First-principles data

According to r2SCAN+rVV10, tetragonal (P42/nmc) ZrO2 with Ge on 3.12% of the cation sites and Ce on 3.12% of the cation sites (stress-free, one quasi-random Zr30GeCeO64 cell) has a Bader charge of Ge (average) of 2.48 e, a Bader charge of Zr (average) of 2.70 e, a Bader charge of Ce (average) of 2.42 e and a Bader charge of O (average) of -1.34 e.

According to r2SCAN+rVV10, non-polar orthorhombic (Pbcn) Hf0.75Zr0.25O2 with Ge on 6.25% of the cation sites (stress-free, one quasi-random Hf23Zr7Ge2O64 cell) has a Bader charge of Ge (average) of 2.56 e, a Bader charge of Hf (average) of 2.74 e, a Bader charge of Zr (average) of 2.70 e and a Bader charge of O (average) of -1.36 e.